With r2SCAN+U, we obtain for the Al$_{3}$CuO$_{6}$ (01$\bar{1}$8) surface (space group R$\bar{3}$, rhombohedral) a surface energy of 1.66 J/m2.
With r2SCAN+rVV10, we obtain for PbGe$_{4}$O$_{10}$ (space group Pnnm, orthorhombic) a formation energy per atom of -1.71 eV atom⁻¹.
With r2SCAN, we obtain for PaYO$_{4}$ (space group I4$_{1}$/amd, tetragonal) a formation energy per atom of -4.02 eV atom⁻¹.
With r2SCAN, we obtain for potassium wolframate (K$_{2}$WO$_{4}$) (space group C2/m, monoclinic) a Fröhlich polaron coupling constant α$_{e}$ of conduction-band electrons of 4.46, a binding energy of the large electron polaron of 137.4 meV, an electron large-polaron effective mass of 1.857 m_0, a Fröhlich α$_{h}$ of 10.63, a high-frequency dielectric constant ε$_{∞}$ used in the polaron model of 2.53 and a zero-frequency permittivity ε(0) used in polaron modelling of 7.0.
Calculations on the NbSbO$_{5}$ (100) surface (space group Cc, monoclinic) with r2SCAN+rVV10 (remark: may be polar) yield a surface energy of 1.45 J/m2.
Calculations on Cu2GeO3 (space group Cc) with HSE06 yield a computed smallest direct gap of 1.70 eV and a computed fundamental gap including spin–orbit effects of 1.54 eV.
With r2SCAN, we obtain for the TiGaCsO$_{4}$ (100) surface (space group Pna2$_{1}$, orthorhombic) (remark: may be polar) a surface energy of 1.27 J/m2.
With HSE06, we obtain for Zn$_{4}$AsS$_{2}$Cl (space group I$\bar{4}$, tetragonal) a magnetic moment per atom of 0.00 μ_B/atom.
With r2SCAN+rVV10, we obtain for CuAlTe2 (space group I-42d) a B$_{0}$ of 59 GPa.
Calculations on the TaLi$_{4}$N$_{3}$ (010) surface (space group Ibca, orthorhombic) with r2SCAN (remark: on (010), next to Li and N) yield a r2SCAN dissociative adsorption energy of H$_{2}$ (adjacent fragments) of -0.68 eV.
Calculations on Ti$_{3}$La$_{2}$O$_{9}$ (space group C2/m, monoclinic) with HSE06 yield a computed fundamental gap including spin–orbit effects of 3.57 eV.
Calculations on interstitial He (He$_{\mathrm{i}}$) in Ti$_{8}$C$_{2}$N$_{3}$ (space group C2/m, monoclinic) with r2SCAN yield a binding energy E$_{b}$ of one inserted He atom of -2.86 eV, an effective volume of one added helium atom of 5.1 Å³ and a change in total magnetic moment of the cell on adding one He atom of 0.00 μB.
With r2SCAN, we obtain for the SnMg$_{2}$SeI$_{4}$ (010) surface (space group Cmcm, orthorhombic) a surface energy of 0.02 J/m2.
With r2SCAN+U+rVV10, we obtain for CuSeO4 (space group Pnma) a magnetic moment per atom of 0.00 μ_B/atom.
Calculations on Ir$_{2}$ZnS$_{4}$ (space group Pnma, orthorhombic) with HSE06 yield a computed E$_{g}$ of 1.17 eV.
Calculations on 1T-HfTe2 (space group P-3m1) with r2SCAN+D4 yield a shear modulus of 19 GPa and an E-modulus of 44 GPa.
Calculations on TaCs4AsS3 (space group P21) with HSE06+D3 yield a magnetic moment per atom of 0.00 μ_B/atom.
With r2SCAN+rVV10, we obtain for PbTiO4 (space group P2/c) a formation energy per atom of -2.20 eV atom⁻¹.
Calculations on Ga2Al3Sb5 (space group Imm2) with r2SCAN+rVV10 yield a B$_{0}$ of 57 GPa.
Calculations on HfTcSi2 (space group Pbam) with r2SCAN yield a cell volume per atom of 15.3 Å³/atom.
With r2SCAN+rVV10, we obtain for TlNaF$_{4}$ (space group P6$_{3}$mc, hexagonal) a B$_{0}$ of 58 GPa.
With r2SCAN, we obtain for WY$_{4}$N$_{4}$ (space group P4/nmm, tetragonal) a B$_{0}$ of 181 GPa.
With r2SCAN+rVV10, we obtain for the (11-4) surface of Tl3Sc(AsO4)4 (space group C2/m) an ionization energy (IE) calculated with a semilocal XC functional of 7.91 eV and an electron affinity (semilocal DFT) of 6.28 eV.
Calculations on GaLu$_{2}$Si$_{2}$ (space group P4/mbm, tetragonal) with r2SCAN yield a magnetic moment per atom of 0.00 μ_B/atom.